First-principles data

monoclinic hafnium oxide, V_O, threefold O site, neutral
functional: DFT (r2SCAN)
remark: a lower structure may have been missed; this charge state may not be the stable one
minimum vacancy-to-hafnium distance d$_{min}$: 1.97 Å
separation between the vacant lattice site and the 2nd closest neighboring hafnium atom: 2.01 Å
distance from the vacancy to the 3rd nearest Hf atom: 2.13 Å
minimum vacancy-to-oxygen distance d$_{min}$: 2.46 Å
separation between the vacant lattice site and the 2nd closest neighboring oxygen atom: 2.52 Å